Simulation summary

With DFT-r2SCAN, we obtain for Ba$_{2}$SeS$_{5}$ in #5 an average electron effective mass of 0.80 mₑ.

Calculations on NaLi2P in Fm-3m with DFT-PBEsol yield an average electron effective mass of 0.31 mₑ.

Calculations on Rb$_{3}$LuBr$_{6}$ in #148 with DFT-r2SCAN yield an average electron effective mass of 0.41 mₑ.

With DFT-r2SCAN, we obtain for Cd$_{3}$ZnTe$_{4}$ in #6 an average electron effective mass of 0.10 mₑ.

Calculations on CsK2InCl6 in R3 with DFT (LDA) yield an average electron effective mass of 0.77 mₑ.

With DFT-PBEsol, we obtain for Mg$_{2}$Cd$_{2}$Te$_{3}$S in #8 an average electron effective mass of 0.14 mₑ.

With DFT-r2SCAN, we obtain for Na$_{2}$Be$_{2}$PAs in #187 an average electron effective mass of 0.55 mₑ.

Calculations on MgHfIrAl in #216 with rSCAN yield an average electron effective mass of 1.24 mₑ.

With DFT-HSE06, we obtain for Pb2HfGeN4 in Cm an average electron effective mass of 0.50 mₑ.

Calculations on In$_{2}$AlGaSe$_{4}$ in #1 with r2SCAN+D4 (remark: doubtful) yield an average electron effective mass of 0.28 mₑ.

Calculations on YLu2TaO7 in Cmcm with DFT-r2SCAN (remark: doubtful) yield an average electron effective mass of 1.19 mₑ.

Calculations on RbSrIrH$_{6}$ in #216 with mBEEF yield an average electron effective mass of 0.71 mₑ.